Simulation summary

With PBEsol, we obtain for cleavage along a (0001) plane doped with Ru at Co sites in cobalt metal (Co) (No. 194) (Ru areal density 4.78 nm⁻², i.e. 1 per 4 in-plane primitive cells, uncharged cell, interlayer spacing 1.98 Å at the cut) an energy per unit area to pull the two half-crystals rigidly apart by 2.2 Å of 4.756 J m⁻² and a decohesion energy for complete rigid separation of 5.114 J m⁻².